Within DFT-PBE, NaMgLaMoO₆ (F4̄3m, No. 216) (remark: doubtful) is found to have a harmonic mean of the directional hole effective masses of 1.546 m_0. CuBiF₄ (R3̄m, No. 166) was studied in DFT (LDA) (remark: doubtful), where its harmonic mean of the directional hole effective masses equals 5.272 m_0.